Simulation summary

rhombohedral In7 N1 P6 (R3m, rhombohedral) by MACE-MPA-0 (machine-learned potential) → lowest zone-center optical phonon frequency (negative if imaginary) 29.53 cm^-1
rhombohedral C1 Pb2 Si7 (R3m, rhombohedral) by PET-OMat-S (machine-learned potential) → lowest zone-center optical phonon frequency (negative if imaginary) 34.08 cm^-1
trigonal S1 Se9 Sn4 Ti1 (P3m1, trigonal) by r2SCAN+rVV10 → lowest zone-center optical phonon frequency (negative if imaginary) 12.36 cm^-1
orthorhombic O6 Sb2 Te1 (Cmce, orthorhombic) by MACE-MPA-0+D3(BJ) (machine-learned potential) → lowest zone-center optical phonon frequency (negative if imaginary) -110.1 cm^-1
cubic Co1 Ni1 Ru6 (Pm-3, cubic) by SevenNet-l3i5 (machine-learned potential) → lowest zone-center optical phonon frequency (negative if imaginary) -45.24 cm^-1
triclinic C3H6N8 (P-1, triclinic) by PET-OMAD-S+D3(BJ) (machine-learned potential) → lowest zone-center optical phonon frequency (negative if imaginary) 65.22 cm^-1
rhombohedral Ca1 Co3 Ge3 O12 Si1 (R-3, rhombohedral) by PET-OMat-S (machine-learned potential) → lowest zone-center optical phonon frequency (negative if imaginary) 62.81 cm^-1
trigonal C1 Fe1 Ga1 V1 (P-3m1, trigonal) by GGA-PBEsol → lowest zone-center optical phonon frequency (negative if imaginary) 95.81 cm^-1
Li2AuTaSe2S2 (Fmm2) by PET-MAD-S 1.6 (machine-learned potential) → lowest zone-center optical phonon frequency (negative if imaginary) 12.45 cm^-1
orthorhombic Pb3 Se3 Te1 Zn1 (Pmm2, orthorhombic) by GGA-PBEsol → lowest zone-center optical phonon frequency (negative if imaginary) -33.76 cm^-1
orthorhombic Cd1 Hg2 S5 Zn2 (C222_1, orthorhombic) by PET-OMAD-S (machine-learned potential) → lowest zone-center optical phonon frequency (negative if imaginary) 20.24 cm^-1
tetragonal Cu4 Sb5 Y2 (I4/mmm, tetragonal) by PET-OMAD-S (machine-learned potential) → lowest zone-center optical phonon frequency (negative if imaginary) -47.16 cm^-1